According to PET-OMat-S (machine-learned potential), Ni$_6$PdFe$_3$ (space group No. 11) has a VRH shear modulus G of 69.78 GPa, a polycrystalline Young's modulus (Hill) of 184.5 GPa, a Poisson's ratio from the Hill-averaged bulk and shear moduli of 0.322, a polycrystalline P-wave velocity of 5.441 km/s, an isotropic aggregate V$_S$ of 2.788 km/s and a θ$_D$^el of 410.9 K.

According to SevenNet-l3i5 (machine-learned potential), NbTiC (space group No. 160) has a VRH shear modulus G of 57.49 GPa, a polycrystalline Young's modulus (Hill) of 150.8 GPa, a C$_{11}$ of 245.7 GPa, a C$_{12}$ of 92.64 GPa, a C$_{13}$ of 82.87 GPa and a C$_{33}$ of 200.2 GPa.

At the PET-OMat-S (machine-learned potential) level, $\mathrm{Mn_{Fe}}$ (next to 4 Co and 4 Fe) in inverse Heusler CoFe$_2$Ge (1 of 16 replaced) shows a substitution energy E$_{sub}$ of -0.16 eV.

At the PET-OMat-S (machine-learned potential) level, MoWSnSeS$_5$ (space group No. 8) (remark: doubtful: it includes the strain energy of another functional's geometry) shows an E$_{form}$ of -0.44 eV atom⁻¹.